Calculated properties

| compound | symmetry | case | functional | remark | result |
|---|---|---|---|---|---|
| C<sub>3</sub>Hf<sub>5</sub>TaV | No. 156 | - | PBEsol | - | ΔE<sub>f</sub> -0.42 eV/atom |
| Cr<sub>3</sub>Ta<sub>4</sub> | No. 139 | - | r²SCAN | - | ΔE<sub>f</sub> 0.10 eV/atom |
| K<sub>2</sub>O<sub>4</sub>U | No. 139 | +1% (100) biaxial strain | r²SCAN | without LO-TO splitting | highest phonon wavenumber at q = 0 (without LO–TO splitting) 683 cm^-1 |
| CaNbO<sub>2</sub> | No. 166 | - | PBEsol | - | density 5.942 g/cm^3; nearest-neighbor distance averaged over all atoms 2.262 Å; lattice constant a 3.074 Å; length of lattice vector c 16.91 Å; average distance from the Nb site to its 6 nearest neighbors 2.260 Å |
| GaAl7P2As6 | Pm | +1% biaxial strain in the (100) plane | HSE06 | - | lattice constant a 6.842 Å; length of lattice vector b 4.017 Å; length of lattice vector c 13.31 Å; density 3.555 g/cm^3; nearest-neighbor distance averaged over all atoms 2.425 Å; shortest Ga–neighbor distance in the first coordination shell 2.420 Å |
| ordered Sr<sub>0.5</sub>Ca<sub>0.5</sub>Pt<sub>3</sub>Ga<sub>2</sub> | No. 191 | - | r²SCAN-L | - | calculated band-gap energy 0.00 eV |
| Mo<sub>3</sub>V | No. 63 | - | PBEsol | - | volume 14.7 Å3/atom |
| LuTe<sub>2</sub>Tl | No. 194 | - | r²SCAN+SOC | - | calculated smallest valence-to-conduction band gap at the same k-point 1.808 eV |